Computed values

monoclinic HfZr2PtSe8 (space group P2/m), substitutional tellurium on the selenium site (TeSe) (next to 2 Pt and 1 Zr), 1 in 16
functional: WC
remark: doubtful: it includes the strain energy of another functional's geometry
substitutional energy: 0.38 eV

Ag2CuAl2 (space group R-3m), (0001) surface, 10.7 Å film
functional: r2SCAN meta-GGA
average nearest-neighbor distance: 2.653 Å
slab thickness between the outermost nuclei: 8.397 Å
shortest interatomic distance: 2.570 Å

TlCdSb, slab model of the (010) surface, about 10 Å thick, with Hg for the outermost Tl
functional: vdW-DF-C09
N(E) within ~0.2 eV of EF: 0.391 states/eV per atom

hexagonal NbSe2 (space group P63/mmc), substitutional aluminum on the niobium site (AlNb) (site 1 of 2), 1 in 12
functional: DFT-LDA
N(E) within ~0.4 eV of EF: 0.609 states/eV per atom

monoclinic InTaO4, substitutional zinc on the indium site (ZnIn), 12.5% Zn
functional: OFR2
net spin magnetization integrated over the cell: 0.971 Bohr magnetons
max. atomic spin moment ms: 0.098 Bohr magnetons

tetragonal YPd4Ga8 (space group I4/mmm), substitutional tin on the gallium site (SnGa) (14-fold site), 12.5% Sn
functional: DFT (PBEsol)
N(E) within ~0.4 eV of EF: 0.343 states/eV per atom

tetragonal La2CoPdC (space group P4/mmm)
functional: HSEsol
N(E) within ~0.4 eV of EF: 0.413 states/eV per atom

tetragonal Mg5LaY2(100) (space group I4/mmm), 10.6 Å film
functional: r2SCAN meta-GGA
N(E) within ~0.2 eV of EF: 1.077 states/eV per atom

rhombohedral CdGaSbSe(11-20) (space group R3m), 15.1 Å film
functional: HISS+SOC
VBM depth below vacuum: 5.40 eV

rhombohedral PbBi2SnO6 (space group R-3), neutral antisite tin on the lead sublattice (SnPb), 40-atom cell
functional: HSE06 hybrid DFT
theoretical width of the largest electronic gap close to EF: 2.010 eV
theoretical occupied-unoccupied gap: 2.010 eV

InGa3Se3S, neutral missing selenium atom (VSe) (next to 3 Ga) in a sheet, 48-atom cell, from the pure elements
functional: PBEsol+D3(BJ)
remark: doubtful: it includes the strain energy of another functional's geometry
formation energy E_f: 2.92 eV

trigonal Sc3Pt2(10-10) (space group P-3m1), 7.9 Å film
functional: DFT-LDA
N(E) within ~0.2 eV of EF: 0.853 states/eV per atom